Calculated properties

Crystal  Symmetry  Functional  Conduction-band effective mass [m0]
C9H14F6N3P  P-1  r2SCAN+rVV10  2.40
W3MoSe2S6  P3m1  r2SCAN+rVV10  0.67
Na2BeTiS4  I-4  r²SCAN  2.10
LaCuTa2O7Br  P4/mmm  r²SCAN  1.60
C4H12N2O13Si6  C2/c  r2SCAN+rVV10  0.67
Rb2Os3TaO12  R-3m  r²SCAN  9.80
AuIn2S3Cl  R-3m  r²SCAN  0.12
CsCuHfSe2S  Cmcm  r2SCAN+rVV10  0.60
CsRbCl2F2  I4mm  r²SCAN  3.20
RbNaPbO3  C2/c  r²SCAN  0.44
Mg4MnTe4Se  I-4  r2SCAN+rVV10  1.40
K3Y2PuS6  C2/m  r2SCAN+rVV10  15.00
Tl2ZnBr4  P2_1/m  r2SCAN+rVV10  0.54
NiTi2(PO4)3  R-3c  r2SCAN+U  24.00
RaSrInSbO6  F-43m  r²SCAN  0.21
AgCdAsO4  Fdd2  r²SCAN  0.30
KHg(HF2)F4  P-1  r²SCAN  6.30
KRhF4  P2_1/c  r²SCAN  4.10
YVCo2Sb2  Pmn2_1  r²SCAN  2.30
moskvinite-(Y) (KNa2YSi6O15)  -  r²SCAN  0.51
NaSrBeF5  C2/c  r²SCAN  0.58
TlPm(SeO3)2  C2/c  r²SCAN  1.30
ErCuS2  Pnma  r²SCAN  0.78
Hf2ON2  P1  r²SCAN  0.70